DFT results

crystal & space group & method & spectral width of the hyperbolic regime [eV] & average interband ε₂ between 800 and 2500 nm \\
\hline
Ni7P3 & R-3 & r2SCAN & 0.00 & 40 \\